Calculated properties

TiNbSnB in P-6m2, hexagonal by r2SCAN meta-GGA -> states at the Fermi level per eV per atom of its element (Ti 3d) 0.63, states at the Fermi level per eV per atom of its element (Nb 4d) 0.49, states at the Fermi level per eV per atom of its element (Sn 5s) 0.013, states at the Fermi level per eV per atom of its element (Sn 5p) 0.15, states at the Fermi level per eV per atom of its element (B 2p) 0.048